At the r2SCAN with HSE06's shift level, amorphous 54.7SiO2-11.7B2O3-16.8SrO-16.8TiO2 (mol%) (remark: a learned potential made the glass) shows a calculated Eg (Tauc) of 4.74 eV and a refractive index at a wavelength of 633 nm of 1.642.